Computed values

With r²SCAN, we obtain for the manganese aluminum boride Mn2AlB [P-6m2] a volume of 11.8 Å³/atom.
Calculations on the strontium tin nitride SrSnN2 [R-3m] with r2SCAN+rVV10 yield a bulk modulus of 146 GPa.